{"compound": "scandium aluminum oxide (ScAlO₃)", "space_group": "#155", "system": "+2.4% strain along the [0001] axis, no transverse cell relaxation", "method": "DFT (PBE)", "remark": "doubtful", "directional harmonic mean hole mass ⟨1/m_h*⟩⁻¹ [m_0]": 1.368}